Computed values

With PBEsol, we obtain for MgMoN2 [P6_3/mmc, hexagonal] (+2% biaxial strain parallel to (0001)) an E_strain of 15.69 meV/atom and a mean in-plane stress σ_∥ (positive = tensile) of 12.93 GPa.
Calculations on ordered In0.5Al0.5N [P3m1, trigonal] (+1.6% biaxial strain parallel to (0001)) with SevenNet-l3i5 (machine-learned potential) yield an E_strain of 6.384 meV/atom and a mean in-plane stress σ_∥ (positive = tensile) of 4.710 GPa.
Calculations on zinc-blende InP [F-43m, cubic] (+0.75% biaxial strain parallel to (001)) with GFN1-xTB (tight binding) yield an E_strain of 0.697 meV/atom and a mean in-plane stress σ_∥ (positive = tensile) of 0.571 GPa.
Calculations on B3 ZnO (uniaxial strain ∥ [111]: -4.5%, transverse dimensions constant) with PBEsol yield an E_strain of 19.27 meV/atom and a σ (uniaxial, tension positive) of -10.30 GPa.
With MACE-MPA-0 (machine-learned potential), we obtain for ZrPtGe [F-43m, cubic] (-2% biaxial strain parallel to (111)) an E_strain of 14.01 meV/atom and a mean in-plane stress σ_∥ (positive = tensile) of -5.744 GPa.
With PET-OMAD-S (machine-learned potential), we obtain for D022 TaAl3 (-1.2% biaxial strain parallel to (110)) an E_strain of 4.202 meV/atom and a mean in-plane stress σ_∥ (positive = tensile) of -3.753 GPa.
Calculations on zinc-blende AlP [F-43m] (+1.6% biaxial strain in the (110) plane) with r2SCAN+D3(BJ) yield an E_strain of 6.126 meV/atom and a mean in-plane stress σ_∥ (positive = tensile) of 3.003 GPa.
Calculations on AlB2-type HfB2 (-0.8% uniaxial strain parallel to [0001]) with PET-OMAD-S (machine-learned potential) yield an E_strain of 0.647 meV/atom and a σ (uniaxial, tension positive) of -2.592 GPa.
Calculations on zinc-blende AlAs [F-43m, cubic] (uniaxial strain ∥ [111]: +2.25%, transverse dimensions constant) with PBE yield an E_strain of 4.914 meV/atom and a σ (uniaxial, tension positive) of 2.934 GPa.
Calculations on zinc-blende GaAs [F-43m, cubic] (-3% biaxial strain parallel to (001)) with PET-MAD-S 1.6 (machine-learned potential) yield an E_strain of 14.49 meV/atom and a mean in-plane stress σ_∥ (positive = tensile) of -3.467 GPa.
Calculations on Li2ZrN2 [P-3m1, trigonal] (+1% uniaxial strain parallel to [11-20]) with PBEsol yield an E_strain of 1.008 meV/atom and a σ (uniaxial, tension positive) of 3.295 GPa.
With rigid-ion Morse (force field), we obtain for ordered Mg0.5Zn0.5O [P-6m2, hexagonal] (-1% biaxial strain parallel to (0001)) an E_strain of 2.045 meV/atom and a mean in-plane stress σ_∥ (positive = tensile) of -3.059 GPa.
Calculations on HfSiC2 [P-4m2, tetragonal] (-1% biaxial strain parallel to (001)) with PET-MAD-S 1.6 (machine-learned potential) yield an E_strain of 1.606 meV/atom and a mean in-plane stress σ_∥ (positive = tensile) of -2.041 GPa.
Calculations on LiI [Fm-3m, cubic] (uniaxial strain ∥ [001]: +2%, transverse dimensions constant) with PBE yield an E_strain of 1.112 meV/atom and a σ (uniaxial, tension positive) of 0.617 GPa.
With AM05+SOC, we obtain for rutile SnO2 [P4_2/mnm, tetragonal] (-3% biaxial strain parallel to (001)) an E_strain of 21.69 meV/atom and a mean in-plane stress σ_∥ (positive = tensile) of -9.461 GPa.
With Tersoff (force field), we obtain for ordered Si0.5Ge0.5 [P-6m2, hexagonal] (+1.2% biaxial strain parallel to (0001)) an E_strain of 3.759 meV/atom and a mean in-plane stress σ_∥ (positive = tensile) of 2.317 GPa.
Calculations on Cs2PbCl6 [Fm-3m, cubic] ((001) plane strained biaxially by +2.4%, remaining dimensions unchanged) with PBEsol yield an E_strain of 2.448 meV/atom and a mean in-plane stress σ_∥ (positive = tensile) of 0.495 GPa.
With CHGNet 0.3.0 (machine-learned potential), we obtain for nickeline (NiAs) [P6_3/mmc, hexagonal] (uniaxial strain ∥ [0001]: +1.5%, transverse dimensions constant) an E_strain of 1.638 meV/atom and a σ (uniaxial, tension positive) of 2.361 GPa.
With PET-OMAD-S (machine-learned potential), we obtain for D022 VAl3 [I4/mmm] (+4.5% uniaxial strain along [110], other dimensions held) an E_strain of 21.58 meV/atom and a σ (uniaxial, tension positive) of 10.31 GPa.
With PBEsol, we obtain for AlB2N2P [P3m1, trigonal] (+1.5% biaxial strain parallel to (0001)) an E_strain of 5.706 meV/atom and a mean in-plane stress σ_∥ (positive = tensile) of 6.241 GPa.
With optB88-vdW, we obtain for rock-salt NaCl (-0.75% biaxial strain parallel to (001)) an E_strain of 0.836 meV/atom and a mean in-plane stress σ_∥ (positive = tensile) of -0.551 GPa.
Calculations on O3-LiCoO2 (+0.75% biaxial strain parallel to (0001)) with PET-OMAD-S (machine-learned potential) yield an E_strain of 1.243 meV/atom and a mean in-plane stress σ_∥ (positive = tensile) of 3.321 GPa.
Calculations on zinc-blende CdS (+2.25% biaxial strain parallel to (110)) with Stillinger-Weber (force field) yield an E_strain of 10.25 meV/atom and a mean in-plane stress σ_∥ (positive = tensile) of 2.865 GPa.
With LAK, we obtain for Li2PdO2 [Immm, orthorhombic] (-2.25% uniaxial strain parallel to [010]) an E_strain of 2.228 meV/atom and a σ (uniaxial, tension positive) of -2.616 GPa.